When the reaction of adsorbed Ta(NH)Br2 with adsorbed H to form adsorbed Ta(NH)Br and HBr on the N-terminated (10-11) surface of ε-TaN is calculated with r2SCAN+rVV10//rev-vdW-DF2 (remark: this method puts whole depositions too far uphill), the reaction energy (each species adsorbed separately) is 2.76 eV.
When P(OMe)3 adsorbed on hydroxylated α-Al2O3(0001), with 15.3 bridging OH per nm² (coverage 0.73 per nm², intact) is calculated with RPBE-D3//r2SCAN+rVV10 (remark: not checked against measurements), the adsorption energy (negative if bound) is -0.82 eV.
We ran ωB97M-V//ωB97X-D3(BJ) on the gas-phase dissociative ionization e⁻ + ZrCp2Cl2 → ZrCp2Cl + Cl⁺ + 2 e⁻ (remark: not checked against measurements) and found that its thermochemical threshold energy at 0 K is 17.35 eV.
When Ru(CH3)Cp adsorbed on Ru(0001) is calculated with rev-vdW-DF2, the shortest bond from adsorbate Ru to surface Ru is 2.35 Å, the shortest bond from adsorbate C to surface Ru is 2.14 Å, the longest Ru-C bond length within the adsorbate is 2.14 Å, the longest C-C bond length within the adsorbate is 1.50 Å, the Ru-H bond length within the adsorbate is 2.00 Å and the C-H bond length within the adsorbate is 1.15 Å.
When Zn_{Sn} in rutile tin dioxide (in its lowest form at each charge) is calculated with HSEsol (remark: not checked against measurements), the lowest principal value of the elastic dipole (positive if it expands the crystal) (charge -2, Fermi level at the valence band top) is 1.5 eV, the middle principal value of the elastic dipole (positive if it expands the crystal) (charge -2, Fermi level at the valence band top) is 1.7 eV and the highest principal value of the elastic dipole (positive if it expands the crystal) (charge -2, Fermi level at the valence band top) is 5.5 eV.
We ran PBE0-D3(BJ)/SMD//B3LYP-D4 on the aqueous cleavage of the Hf-O bond of Hf(OH)3-OHf(OH)3 (a cluster model of HfO2) by H3PO4 (3 further explicit waters, etchant at 1 mol/L, a path on which the metal first binds the new group) (remark: this method missed its lab check; includes the metal's uptake of water; the metal may hold too few waters; forms with a further bridge, which can be much lower, were left out) and found that its Gibbs energy of the reactant complex relative to the separated reactants (25 °C) is -83.3 kJ/mol, its Gibbs energy of the first transition state relative to the separated reactants (Hf-O forms, 25 °C) is -49.3 kJ/mol, its Gibbs energy of the intermediate relative to the separated reactants (with the bond whole and a new group other than water on the metal, 25 °C) is -109.2 kJ/mol, its Gibbs energy of the second transition state relative to the separated reactants (Hf-O breaks, 25 °C) is -68.8 kJ/mol and its Gibbs energy of the product complex relative to the separated reactants (25 °C) is -72.3 kJ/mol.
When an O atom (neighbours In at 2.07 Å (which has 6 O), In at 2.09 Å (6 O), In at 2.11 Å (6 O)) in amorphous InGaZnO_x (In/Ga/Zn molar ratio 2/1/1) (defect-free, quenched sample 3, 1 eV broadening, energy scale calibrated to ZnO's measured peak) is calculated with LAK with a full core hole on r2SCAN geometries (remark: not checked against measurements; a learned potential made the glass), the peak cross-section of the O K-edge absorption (1st of 2 peaks) is 0.92 Mb and the peak cross-section of the O K-edge absorption (2nd of 2 peaks) is 0.76 Mb.
We ran PBE0-D3(BJ)//ωB97X-D3(BJ) on the gas-phase dissociative ionization e⁻ + MeSO3H → CH2SO2OH⁺ (as loosely held pieces) + H + 2 e⁻ (parent molecule: methanesulfonic acid) (remark: not checked against measurements; DFT may falsely share the charge between the ion's pieces) and found that its thermochemical threshold energy at 0 K is 11.34 eV.
When carbon replacing aluminum at the intrinsic stacking fault on the (111) plane in cubic AlSb (aluminum antimonide) [F-43m] (charge +1) is calculated with PBEsol on rescaled r2SCAN geometries (VASP) (remark: not checked against measurements; uncertain by about 0.005 eV from the potential step across the fault), the segregation energy (on the site nearest the fault plane, negative if bound, from the side of the polar fault on which the guest's energy is lower) is 0.007 eV and the segregation energy (on the lowest site near the fault, negative if bound, from the side of the polar fault on which the guest's energy is lower) is -0.018 eV.
When the Pt_{Si}-Zn_{Si} complex in diamond cubic silicon (net spin 0 μB at charge 0 and 1 μB at charge -1) is calculated with DD-r2SCAN (remark: such values missed their lab check), the emission width at 0 K (electron capture at charge 0) is 0.08 eV and the emission width at 0 K (hole capture at charge -1) is 0.09 eV.
When a Zn atom (bonded to 4 O; to 5 O without the defect; 2.28 Å from the defect) at an O vacancy (charge 0; the missing O was bonded to 1 In, 1 Ga and 2 Zn; nearest metals Ga at 1.5 Å, Zn at 1.5 Å, Zn at 2.3 Å, In at 2.7 Å and Ga at 3.4 Å) in amorphous In-Ga-Zn oxide (In:Ga:Zn = 1:3:2) is calculated with r2SCAN meta-GGA (remark: not checked against measurements; a learned potential made the glass; with the core hole its sign may differ), the initial-state Zn 1s binding-energy shift (relative to its element's mean in the defect-free film) is 0.47 eV and the initial-state Zn 1s binding-energy shift (relative to the same atom without the defect) is 0.56 eV.
When the aqueous equilibrium [Zn(H2O)6]²⁺ + C2H2O2S²⁻ ⇌ [Zn(C2H2O2S)(H2O)4] + 2 H2O (ligand, in any protonation state: thioglycolate) is calculated with ωB97M-V/C-PCM//B3LYP-D4 with no outer waters (remark: the same calculation in ωB97M-V/SMD missed its lab check), the log10 of the binding constant at 25 °C is 24.7.
When an O atom (bonded to 3 Zn at 1.90 to 2.03 Å and 1 Hf at 2.42 Å; 2.6 Å from the defect's centre; 1.2 Å into the amorphous InGaZn4O7 from the interface) at an O vacancy with added NH (charge 0; 1.2 Å into the amorphous InGaZn4O7 from the interface) in a stack of HfO2 on InGaZn4O7 (both amorphous) is calculated with r2SCAN ΔSCF on HSE06 geometries (remark: atoms' shifts narrowly missed their lab check; one small model of the interface), the core-level O 1s binding-energy shift (relative to the mean line inside the amorphous InGaZn4O7 without the defect) is -0.08 eV.
We ran ωB97M-V//ωB97X-D3(BJ) on gaseous SnHF2 (name: difluorohydridotin) and found that its change in the cation's energy on relaxing from the neutral's geometry is -1.10 eV and its change in the anion's energy on relaxing from the neutral's geometry is -0.54 eV.
We ran r2SCAN + SOC + Boltzmann transport with a constant relaxation time on cubic La5Ru3Al2 [I213] (r2SCAN structure) (remark: the same calculation in r2SCAN missed its lab check on Hall coefficients for a constant mean free path) and found that its ordinary weak-field Hall coefficient at 295 K (negative if electron-like) is 0.265 ×10⁻¹⁰ m³/C.
When dissociative electron attachment to gas-phase GaOI yielding O⁻ and GaI is calculated with r2SCAN-D4//ωB97X-D3(BJ) (remark: not checked against measurements), the thermochemical threshold energy at 0 K is 1.93 eV.
When a (113) slab of cubic TiN (titanium nitride) [Fm-3m] (unreconstructed, vicinal to N-ended (111), lowest-energy edge termination in PBEsol at midway chemical potentials, whose least coordinated atom is N with 3 neighbours, with 0.33 fewer N atoms per period than the crystal and its terraces would have) is calculated with GGA-PBEsol (remark: not checked against measurements), the surface energy (chemical potentials midway between the pure elements' limits) is 2.64 J/m².
When the reaction Ta-O + H2O → Ta-OH + H-O of one molecule with one Ta-O bond in amorphous Ta2O5 (at one 1.85 Å bond picked for a low transition state, with the attacked Ta bonded to 5 O, and the leaving O to 2 Ta at an angle of 134° to the bond) is calculated with r2SCAN on r2SCAN+rVV10 geometries (remark: the same calculation in r2SCAN+rVV10 missed its lab check on reaction energies; a learned potential made the glass; other bonds change too; the search is unsure in glasses with a metal; the attacked bond doesn't fully break), the reaction energy (from the free gas and the empty glass, negative if favourable) is -0.62 eV.
When dissociative electron attachment to gas-phase TaBr4 yielding Br⁻ and TaBr3 is calculated with PBE0-D3(BJ)//ωB97X-D3(BJ) (remark: not checked against measurements; a ground state's spin is unsure), the thermochemical threshold energy at 0 K is 0.58 eV.
When Ta_{Dy} in cubic Dy2O3 (dysprosium oxide) [Ia-3] (on the 24d site with 6 O neighbours at a mean 2.28 Å) is calculated with r2SCAN with HSE06 band edges (remark: a charge may not be stable; such peaks were too low in GaN), the emission peak if radiative (hole capture at charge +1) is 3.58 eV.
We ran HISS on O-deficient site (V_O) with added H close to the a-HfO2/a-In2O3 interface (0.0 Å into the amorphous HfO2 from interface 1) (remark: one site in one model; shallow levels aren't counted; the passivant doesn't stay bonded at the defect; includes a wider rearrangement of the stack; its depth differs with its charge) and found that its stable charge across the gap of amorphous In2O3 is 3 e.
When O-precovered Rh(111) (7.9 O per nm²) with adsorbed OH (1.01 nm² cell) is calculated with r2SCAN+rVV10//rev-vdW-DF2 (remark: the same calculation in rev-vdW-DF2 missed its lab check on clean surfaces; the layer rearranges into a higher form than its reference, and a lower one may exist; the search may have missed a lower arrangement of the layer; the slab's lower magnetic state isn't used), the formation energy (against H2O(g) and H2(g)) is 0.60 eV and the change in adsorption energy from the clean surface (positive if weaker) is 0.79 eV.
We ran HSE06 hybrid DFT on Si on Hf's site in monoclinic HfO2 [P21/c] (charge +1, spin 1/2, about C1 symmetry, nucleus: O with 3 Hf at 2.07 to 2.15 Å, 4.2 Å from the atom with the most spin) and found that its net p spin on the atom (in its PAW sphere) is 0.010 electrons.
We ran GGA-PBEsol on Ce-alloyed polar Pca2₁ HfO2 with Ce on 6.25% of cation sites ((111) film at 0% biaxial strain, one quasi-random Hf30Ce2O64 cell, single domain, axis 1 the long one and 3 along the polarization as counted from fluorite) (remark: not checked against measurements) and found that its elastic constant C11 is 376 GPa, its elastic constant C22 is 391 GPa, its elastic constant C33 is 381 GPa, its elastic constant C23 is 133 GPa, its elastic constant C13 is 119 GPa and its elastic constant C12 is 151 GPa.
When tetragonal YNi4As2 [P42/mnm] (r2SCAN structure) is calculated with PBEsol + Boltzmann transport with a constant relaxation time (remark: the same calculation in r2SCAN missed its lab check on Hall coefficients for a constant mean free path; a component's sign depends on the scattering that is assumed), the ordinary weak-field Hall coefficient at 295 K (negative if electron-like) (field along a) is 2.20 ×10⁻¹⁰ m³/C, the ordinary weak-field Hall coefficient at 295 K (negative if electron-like) (field along c) is 7.66 ×10⁻¹⁰ m³/C and the ordinary weak-field Hall coefficient at 295 K (negative if electron-like) (averaged over directions) is 4.02 ×10⁻¹⁰ m³/C.
When the etch step (*NH)2(*O)Si(OH) + HCl(g) → (*NH)(*O)SiCl(OH) + *NH2 (HCl breaking the Si-N back bond) on amorphous Si2N2O terminated with 1.7 NH2, 3.4 OH and 3.4 NH groups per nm² (at the Si that starts bonded to O at 1.62, O at 1.66, N at 1.70 and N at 1.73 Å, whose 1.73 Å bond breaks, 1.18 nm² cell) is calculated with rev-vdW-DF2//r2SCAN+rVV10 (remark: not checked against measurements; a proton is already shared or passed in the adsorbed state; one patch of a glass that a learned potential made; one site of one small amorphous model; the surface is metastable, as it has a lower form), the adsorption energy before reaction (negative if bound) is -0.78 eV.
We ran B2GP-PLYP-D3(BJ)//ωB97X-D3(BJ) on the gas-phase dissociative ionization e⁻ + RhCp(OH2) → Rh(OH2) + Cp⁺ + 2 e⁻ (remark: not checked against measurements; a ground state's spin is unsure) and found that its thermochemical threshold energy at 0 K is 11.67 eV.
We ran rev-vdW-DF2 on CH3CC on the (111) surface of copper and found that its shortest bond from adsorbate C to surface Cu is 1.99 Å, its longest C-C bond length within the adsorbate is 1.45 Å and its C-H bond length within the adsorbate is 1.10 Å.
When orthorhombic Sc2Pt [Pnma] (r2SCAN structure, axes b < a < c) is calculated with r2SCAN + SOC + Boltzmann transport with a constant mean free path (remark: the same calculation in r2SCAN missed its lab check; so anisotropic that a polycrystal's value can lie far from the mean), the ordinary weak-field Hall coefficient at 295 K (negative if electron-like) (field along a) is -4.63 ×10⁻¹⁰ m³/C, the ordinary weak-field Hall coefficient at 295 K (negative if electron-like) (field along b) is -6.46 ×10⁻¹⁰ m³/C, the ordinary weak-field Hall coefficient at 295 K (negative if electron-like) (field along c) is 5.46 ×10⁻¹⁰ m³/C and the ordinary weak-field Hall coefficient at 295 K (negative if electron-like) (averaged over directions) is -1.88 ×10⁻¹⁰ m³/C.
When the reaction CH3C(C)C(CH2)CH3* → CH3C(C)C(CH)CH3* + H* on Ru/Si-terminated CsCl-type RuSi(110) is calculated with harmonic transition-state theory on rev-vdW-DF2 (remark: this method missed its lab check on barriers), the log10 of the forward rate constant in s⁻¹ (200 °C) is 7.1, the log10 of the forward rate constant in s⁻¹ (300 °C) is 8.2, the log10 of the forward rate constant in s⁻¹ (400 °C) is 9.0 and the log10 of the backward rate constant in s⁻¹ (300 °C, per site at unit coverages) is 9.4.
We ran harmonic transition-state theory on optB88-vdW//rev-vdW-DF2 on the reaction Ni(CH2CHCH2)(Cp)* → Ni(CH2CHCH)(Cp)* + H* on Ni-terminated δ-Ni2Si(100) (axes b < a < c) (remark: the same calculation in rev-vdW-DF2 missed its lab check on barriers) and found that its log10 of the forward rate constant in s⁻¹ (200 °C) is 8.6, its log10 of the forward rate constant in s⁻¹ (300 °C) is 9.3, its log10 of the forward rate constant in s⁻¹ (400 °C) is 9.8, its log10 of the backward rate constant in s⁻¹ (300 °C, per site at unit coverages) is 10.6 and its log10 of the reaction probability per collision from the gas (300 °C) is 0.0.
When the gas-phase dissociative ionization e⁻ + GeF4(NCMe) → GeF4 + MeCN⁺ + 2 e⁻ (NCMe: acetonitrile) is calculated with r2SCAN-D4//ωB97X-D3(BJ) (remark: not checked against measurements), the thermochemical threshold energy at 0 K is 12.03 eV.